Computed values

HSE06 run on Co_Mo with an adjacent Te vacancy in freestanding single-layer 2H-MoTe₂ (remark: a hybrid suits the metal reservoir poorly; a lower bound, as the guest's own compounds aren't counted; not checked against measurements) finished: uncharged-defect formation energy (Mo-rich, μ_Co from bulk hcp Co) = 2.86 eV, uncharged-defect formation energy (Te-rich, μ_Co from bulk hcp Co) = 2.36 eV
r²SCAN+rVV10 with HSE06 band edges run on stibnite antimony trisulfide, Sn_S defect, 4c site, 3 antimony neighbours, average distance 2.75 Å, chemical potentials fixed at the pure-element values (remark: not checked against measurements) finished: defect formation energy at mid-gap = 1.56 eV, most stable charge state with the Fermi level at midgap = 0.00 e
RPBE//rev-vdW-DF2 run on N(CH₃)₂ elimination from surface-bound Mo(N(CH₃)₂)4, giving adsorbed Mo(N(CH₃)₂)3 and adsorbed N(CH₃)₂, on Mo(321) with 7.2 C atoms/nm² preadsorbed, slab cell with a surface area of 1.67 nm² (remark: this method puts whole depositions too far uphill; the surface itself rearranges; an adsorbed state may be short-lived) finished: reaction energy E_rxn, non-interacting separate adsorbates = -2.93 eV
PBEsol run on 3-atom W cluster on bare Si₀.₅Ge₀.₅(100) (p(2×2), tilted dimers), most stable isomer identified, with any surface reaction (remark: the same calculation in r2SCAN+rVV10 missed its lab check; may include a change of the surface itself; an atom lies within the surface; it reacts with the surface, and a lower structure may well be missing) finished: −E_form per atom of the adsorbed cluster, relative to isolated adatoms (positive = stable) = 1.32 eV, E/atom above the bulk metal = 1.41 eV, E_b = (E_slab + n E_atom − E_cluster/slab)/n = 7.74 eV
HSE06 on r²SCAN geometries run on a-Ga-Zn-O (cation ratio Ga:Zn = 1:1), O atom (bonded to 3 Ga; 2.68 Å from the defect) at an O vacancy holding two H (charge 0; as two H on metals; the missing O was bonded to 2 Ga and 1 Zn; nearest metals Ga at 1.7 Å, Ga at 2.9 Å, Ga at 3.1 Å, Zn at 3.6 Å and Ga at 3.7 Å) (remark: such values missed their lab check; a learned potential made the glass; includes a lasting rearrangement of the glass) finished: oxygen-17 quadrupolar coupling C_Q = 4.73 MHz
r²SCAN with a full core hole run on amorphous In-Ga-Zn oxide (In:Ga:Zn = 2:2:1), O atom (neighbours Ga at 1.97 Å (which has 5 O), In at 2.17 Å (5 O), In at 2.32 Å (5 O), In at 2.33 Å (5 O)), defect-free, quenched sample 6, 1 eV broadening, energy scale calibrated to ZnO's measured peak (remark: such values missed their lab check; a learned potential made the glass) finished: oxygen K-edge XAS onset (0.25 Mb cross-section threshold) = 531.65 eV, O K-edge XAS intensity-weighted average energy (IWAE, 528–548 eV) = 538.16 eV, oxygen K-edge absorption peak energy (1st of 3 peaks) = 532.9 eV, absorption peak position E_peak at the O K edge (peak 2 of 3) = 535.0 eV, energy of the 3rd of 3 absorption maxima at the oxygen K edge = 537.6 eV
HSE06 run on Si dangling bond (backed by two O and one Si) with As in place of the Si near the interface of SiO2 on Si0.75Ge0.25(110) strained to Si, a-SiO₂ side of interface 1, d = 1.4 Å (remark: one site in one model; not checked against measurements) finished: passivation reaction energy (negative if exothermic) exchanging atoms with grey As and Si (Fermi level at mid-gap of Si0.75Ge0.25) = 1.18 eV
HSE06 run on H interstitial near the Si(111) interface with SiO₂, depth of 2.0 Å in amorphous SiO₂ from interface 1, 1 O neighbor(s) in charge state +1, 1 Si neighbor(s) in charge state -1 (remark: one site in one model; its rebonding leaves an atom further out short of a bond; the defect moves or rebonds away from this site; this method missed its lab check) finished: Fermi contact coupling of 29Si at the atom carrying the most spin, charge state 0 = -290.7 MHz
HSE06 ΔSCF run on coherent epitaxial Si₀.₇₅Ge₀.₂₅ film on Si(001), Si atom (bonded to 1 H at 1.68 Å, 3 Si at 2.33 to 2.34 Å and 1 Ge at 2.57 Å; bonded to the added H; 7.8 Å into the Si0.75Ge0.25 from the other interface) at interstitial H (charge -1; 7.8 Å into the Si0.75Ge0.25 from the interface) in a stack (remark: atoms' shifts narrowly missed their lab check; one small model of the interface; the frozen core made Si's shifts 12% too large in test molecules) finished: Si 2p BE shift vs. the same atom without the defect = -0.42 eV
PBE0-D3(BJ) on r²SCAN+rVV10 geometries run on amorphous Si₄₀O₄₀N₁₈C₁₀H₁₄ cell representing SiOCN with 11 at.% H, reaction Si-N + H2S → Si-SH + H-N of one molecule with one Si-N bond, single representative site, d(Si–N) = 1.81 Å, attacked Si coordination: 2 O + 2 N, leaving N coordination: 3 Si, ∠Si–N–Si = 106° and 127° to the breaking bond (remark: barely checked against measurements; the glass is a bond-switching model; probably about 0.2 eV too low, to judge by coupled cluster on molecules) finished: energy of the activated complex relative to the free gas and the bare glass = 2.00 eV, E_a (from the molecule's lowest state next to the bond) = 2.45 eV
optB88-vdW//rev-vdW-DF2 run on Al(N(CH₃)₂)2 on the Al/Ru-terminated RuAl(110) surface (remark: the same calculation in rev-vdW-DF2 missed its lab check) finished: ΔE_form (ref. Al(s), CH₄(g), NH₃(g), H₂(g)) = 0.83 eV
HSE06 ΔSCF on r²SCAN geometries run on zircon (ZrSiO₄), (V_O–Y_Zr) defect complex, charge +1, atom: O with 2 Si at 1.65 to 1.75 Å and 1 Zr at 2.33 Å, 4.2 Å from the defect (remark: such values missed their lab check) finished: O 1s core-level shift (CLS) referenced to the ideal bulk crystal = 1.62 eV
PBEsol on HSE06 geometries run on m-HfO₂(001)/a-SiO₂ heterostructure, O vacancy (charge -2; 3.5 Å into the monoclinic HfO2 from the interface; nearest its centre are Hf at 1.8 Å, Hf at 1.9 Å and Hf at 2.0 Å) in a stack (remark: atoms' shifts narrowly missed their lab check; one small model of the interface) finished: defect-induced Hf 4f BE shift in the initial-state approximation (one atom, 1.8 Å from the defect center) = -0.82 eV, defect-induced Hf 4f BE shift in the initial-state approximation (one atom, 1.9 Å from the defect center) = -0.40 eV, defect-induced Hf 4f BE shift in the initial-state approximation (one atom, 2.0 Å from the defect center) = -1.10 eV, defect-induced O 1s core-level binding energy shift (initial-state approximation, single atom at 2.6 Å from the defect centre, lower-valued of 2 groups there) = -0.42 eV, initial-state O 1s core-electron binding energy shift (ΔCEBE) induced by the defect on one atom lying 2.6 Å from its centre, the higher in value of 2 classes at that radius = -0.14 eV, defect-induced O 1s BE shift in the initial-state approximation (one atom, 2.7 Å from the defect center) = -0.26 eV
HSE06 ΔSCF on r²SCAN geometries run on amorphous multicomponent oxide with In, Ga and Zn cations in a mole ratio of 1:3:6, nearest metal to an H on metal at interstitial H (charge -1) (remark: not checked against measurements; a learned potential made the glass; without the cell's charged background, about 0.2 eV higher per unit of positive charge; some sites include a lasting rearrangement of the glass; most sites probably have a lower form) finished: mean Ga 2p core-level binding-energy shift over 8 Ga sites (relative to the Ga mean in the defect-free film) = -0.23 eV, min. ΔBE(Ga 2p) (8 Ga sites, vs. mean Ga BE of the defect-free film) = -0.54 eV, XPS binding-energy shift of Ga 2p from the gallium average in the defect-free film (highest value among 8 sites where the probed atom is Ga) = 0.18 eV, mean Zn 2p core-level binding-energy shift over 23 Zn sites (relative to the Zn mean in the defect-free film) = 0.09 eV, min. ΔBE(Zn 2p) (23 Zn sites, vs. mean Zn BE of the defect-free film) = -0.33 eV, XPS binding-energy shift of Zn 2p from the zinc average in the defect-free film (highest value among 23 sites where the probed atom is Zn) = 0.76 eV
DD-PBE0 on HSE06 geometries run on silicon, Cl_Si defect, charge 0, spin 1/2, about C1 symmetry, nucleus: Cl with 1 Si at 2.15 Å, part of the defect, 3.02 Å from the atom with the most spin (remark: may be spin-contaminated; the isotropic part lacks core polarization) finished: a_iso(³⁵Cl) = 10.5 MHz, ³⁵Cl dipolar hyperfine constant T (A∥ = a_iso + 2T) = 5.03 MHz
HSE06 (partly with r²SCAN force constants) + T-matrix and Boltzmann transport run on zinc selenide, P_Zn defect, net charge +1 per defect, number density 1 x 10^20/cm^3, scattering by free charge carriers excluded (remark: the same calculation in r2SCAN missed its lab check on dopants that give free carriers; the defect's scattering is probably a little low; from a small supercell, whose images affect the defect strongly; rough, as an atom is too loosely held to be harmonic) finished: average inverse phonon lifetime due to defects at 0.5 THz = 57 ns⁻¹, average inverse phonon lifetime due to defects at 1 THz = 120 ns⁻¹, average inverse phonon lifetime due to defects at 1.5 THz = 71 ns⁻¹, average inverse phonon lifetime due to defects at 2 THz = 53 ns⁻¹, average inverse phonon lifetime due to defects at 3 THz = 49 ns⁻¹
optB88-vdW//rev-vdW-DF2 run on the reaction Ir(cyclo[C(CH2CH2)CHCHCHCH])(cod)* → Ir(cod)* + cyclo[C(CH2CH2)CHCHCHCH]* on Ir(100), cod: 1,5-cyclooctadiene (remark: this method puts whole depositions too far uphill; an adsorbate's ring lies on the surface, and has nearly left its metal) finished: reaction energy E_rxn, non-interacting separate adsorbates = -1.14 eV
r²SCAN with semicore states run on amorphous Ga2O3, O atom (bonded to 3 Ga at 1.81 to 1.86 Å), defect-free, quenched sample 7 (remark: such values missed their lab check; a learned potential made the glass) finished: oxygen-17 quadrupolar coupling C_Q = 5.37 MHz
r2SCAN run on zinc sulfide [No. 186], cleavage fracture on (0001) planes, wurtzite, cleavage between layers spaced by 2.34 Å, complementary Zn- and S-terminated faces (remark: on a k-mesh that may miss the band edges) finished: theoretical E_g with the two halves rigidly pulled apart by 1.05 Å = 0.60 eV, theoretical E_g with the two halves rigidly pulled apart by 1.4 Å = 0.00 eV, theoretical E_g with the two halves rigidly pulled apart by 1.9 Å = 0.00 eV, theoretical E_g with the two halves rigidly pulled apart by 2.6 Å = 0.00 eV, theoretical E_g with the two halves rigidly pulled apart by 3.6 Å = 0.00 eV
ωB97M-V/SMD//B3LYP-D4 run on first transition state in the aqueous cleavage of the Si-O bond of Si(OH)3-OAs(OH)2 (a cluster model of arsenic-doped oxide) by HO2⁻ (keeping its O-O bond), 3 further explicit waters, etchant at 1 mol/L, associative path; at this point: Si-O forms finished: Wiberg index of the scissile Si–O bond to the leaving group = 0.72, IAO atomic charge at the Si centre = 1.85 e, leaving O atom charge (IAO) = -0.96 e, Wiberg bond index of the forming Si–O bond = 0.24
B3LYP-D4/C-PCM run on first intermediate in the aqueous cleavage of the Si-O bond of Si(NH2)3-OSiH3 (a cluster model of silicon oxynitride) by H2F3⁻, 3 further explicit waters, etchant at 1 mol/L, associative path; at this point: adduct finished: Si–O distance to the leaving group = 1.678 Å, Si–F bond distance (new bond) = 1.724 Å, bond angle between the newly attached and departing groups = 93 °
HSE06 on r²SCAN+rVV10 geometries run on a free-standing (101) film of 8 cation layers cut from polar orthorhombic (Pca21) ZrO2, polar axis c, with 3 × (O replaced by NH) on each face per 37 Å² cell (remark: not checked against measurements; includes the effect of the field from its faces' net charge; it may have no barrier to the lower form; only metastable) finished: slab excess energy over the bulk crystal and isolated NH₃ and H₂O at 0 K, divided by the combined area of both faces = 2.914 J/m^2, energy above the monoclinic bulk (space group P21/c), with NH₃ and H₂O referenced to the free molecules at 0 K = 905.7 meV per cation
r²SCAN-D4//ωB97X-D3(BJ) run on Ru(CH₂CHCHCH₂)(CO)₂···CH₃OH precursor complex on the gas-phase oxidative-addition pathway to RuH(CH₂CHCHCH₂)(CH₃O)(CO)₂, multiplicity = 1 (remark: not checked against measurements) finished: enthalpy change from the free reactants at 298 K = -68.5 kJ mol⁻¹
r2SCAN run on ordered Hf₀.₅Zr₀.₅O₂ [No. 7], (La_Zr–C_O) defect complex, polar orthorhombic phase, Hf and Zr in alternate (001) planes, charge 0, at a 3-fold site of O, C1 symmetry, atom: the defect's C, with 1 O, 1 Hf, 2 Zr and 1 La as neighbours finished: on-site IFC along the stiffest principal axis (rest of the lattice fixed) = 26.5 eV/Å², self-force constant along the middle principal axis with the rest of the lattice frozen = 22.8 eV/Å², lowest eigenvalue of the single-atom Hessian (all other atoms frozen) = 7.00 eV/Å²